Task: estimate the r2SCAN on HSE06 geometries result for an O self-interstitial paired with substitutional Ti on the Hf site (Oᵢ–Ti_Hf) in monoclinic hafnium oxide (charge +1, spin 1/2, about C1 symmetry, nucleus: O with 1 O at 1.36 Å, 1 Ti at 2.10 Å and 2 Hf at 2.35 to 2.37 Å, 1.36 Å from the atom with the most spin) (remark: in a test radical the isotropic part was over 25% off the all-electron value).
Answer: ¹⁷O Fermi contact term -30.4 MHz and anisotropic ¹⁷O hyperfine coupling constant b (A∥ = a + 2b) -37.3 MHz